First-principles data

Compound & Case & Functional & Remark & BE(Zr 3d5/2) relative to E_vac of the surface prior to adsorption (single-line experimental calibration) [eV] \\
\hline
clean (-111)-oriented monoclinic ZrO2 surface & Zr atom (bonded to 3 N, H and 5 C, and to O of the surface) of intact adsorbed ZrCp(NMe2)3, surface coverage 0.75 nm⁻² & PBEsol ΔSCF on r2SCAN+rVV10 geometries & its lab check passed, but had no case like this; its calibration, in a metal, may not carry over; less sure for a transition metal in a compound & 186.53 \\
hydroxyl-covered (0001) face of alpha-Al2O3 bearing 15.3 bridged OH groups per square nanometre & Zr atom (in a molecule with no bond to the surface; bonded to 3 N and 5 C) of intact adsorbed ZrCp(NMe2)3, surface coverage 0.73 nm⁻² & PBEsol ΔSCF on r2SCAN+rVV10 geometries & its lab check passed, but had no case like this; its calibration, in a metal, may not carry over; less sure for a transition metal in a compound & 184.32 \\